Simulation summary

| Formula | Symmetry | Functional | Shear modulus [GPa] | Young's modulus [GPa] |
|---|---|---|---|---|
| Ti2OsO6 | P2_1/c, No. 14 | r2SCAN+U | 101 | 266 |
| Li12AgTi5Si6O29 | Cmm2 | DFT-r2SCAN | 60 | 152 |
| C5H4 | P1 | r2SCAN+rVV10 | 21 | 53 |
| Ag10W3O14 | P2, No. 3 | DFT-r2SCAN | 26 | 70 |
| Mn2Ni | Pnma | DFT-r2SCAN | 58 | 149 |
| KClO3 phase II | R3m, No. 160 | DFT-r2SCAN | 12 | 29 |
| YFe2Ge2 | I4/mmm, No. 139 | DFT-r2SCAN | 58 | 149 |
| Ba2MgMn2Zn5Ge2As2 | I4/mmm | DFT-r2SCAN | 33 | 83 |
| rhombohedral BiFeO3 | R3c | r2SCAN+rVV10 | 43 | 116 |
| ZnAl2Se4 | I-4, No. 82 | DFT-r2SCAN | 28 | 69 |
| Cu3Pd(P2O7)2 | P-1, No. 2 | r2SCAN+rVV10 | 38 | 95 |
| ScTh3P2O3N | P3m1 | DFT-r2SCAN | 77 | 194 |